Calculated properties

With HSE06, we obtain for sodium thorium nitride (NaTh₂N₃) [P6₃/mmc, no. 194] a theoretical band gap of 2.53 eV. Calculations on CdBa₂SbP [Cmc2₁, no. 36] with HSE06 yield a theoretical band gap of 0.85 eV.